Calculations on rhombohedral BiSbSi<sub>2</sub>Se<sub>6</sub> (No. 146) (element: Sb) with DFT-r2SCAN yield a ¹²¹Sb Mössbauer IS range among sites of 0.00 mm/s and a ¹²¹Sb quadrupole coupling constant of 1.53 mm/s.
Calculations on monoclinic Mn(NH<sub>3</sub>)S (No. 11) with r²SCAN+rVV10 yield a formation energy of -0.61 eV atom⁻¹.
Calculations on tetragonal Hf<sub>3</sub>WOs<sub>4</sub> (No. 139) with DFT-r2SCAN yield a total magnetic moment per atom of 0.00 Bohr magnetons per atom.
With DFT-HSE06, we obtain for trigonal Bi<sub>2</sub>Sn<sub>5</sub>Te<sub>6</sub>Se<sub>2</sub> (No. 164) a calculated minimum direct energy gap of 0.43 eV.
With r²SCAN+rVV10, we obtain for tetragonal MgMnTe<sub>2</sub> (No. 115) a calculated minimum direct energy gap of 2.56 eV.
With DFT-r2SCAN, we obtain for K2FeN2 (I4/mmm) a density of 2.49 g cm⁻³ and a cohesion energy of 2.89 eV atom⁻¹.
With DFT-HSE06, we obtain for rhombohedral LiLu<sub>2</sub>NbO<sub>6</sub> (No. 146) a calculated bandgap energy of 5.38 eV.
Calculations on tetragonal BaCu<sub>4</sub>O<sub>3</sub> (No. 82) with DFT-r2SCAN yield a calculated bandgap energy of 1.11 eV.
Calculations on cubic YF<sub>3</sub> (No. 221) with r²SCAN+rVV10 yield a formation energy of -4.38 eV atom⁻¹. As measured, YF3 (Pnma) has a formation enthalpy of -1718.8 kJ/mol, or -4.4535 eV/atom (298 K).
Calculations on rhombohedral ZnCN<sub>2</sub> (No. 166) with r²SCAN+D4 yield a formation energy of -0.14 eV atom⁻¹.
With DFT-r2SCAN, we obtain for monoclinic CsCu<sub>2</sub>F<sub>7</sub> (No. 13) a V/N of 14.1 Å³/atom.
Calculations on hexagonal Hf<sub>5</sub>GaSb<sub>3</sub> (No. 193) with DFT-PBE yield a total magnetic moment per atom of 0.00 Bohr magnetons per atom.
With DFT-r2SCAN, we obtain for monoclinic CoO<sub>2</sub> (No. 12) a maximum local magnetic moment of 0.87 μ_B, a net magnetization of 0.00 T and an energetic preference for ferromagnetism over the lowest-lying alternative ordering of -31.4 meV per magnetic atom.
Calculations on tetragonal K<sub>2</sub>NiCoF<sub>6</sub> (No. 123) with r²SCAN+U fit to orders, Monte Carlo yield a Néel temperature from energy mapping of 167 K.
Calculations on cubic NaCr<sub>2</sub>O<sub>4</sub> (No. 227) with DFT-r2SCAN yield a maximum local magnetic moment of 2.16 μ_B, a net magnetization of 0.76 T and an absolute spin polarisation at the Fermi level of 100 %.
Calculations on tetragonal B<sub>2</sub>CS (No. 122) with HSE06, on the structure from r²SCAN yield a high-frequency dielectric constant (HSE06) of 7.13.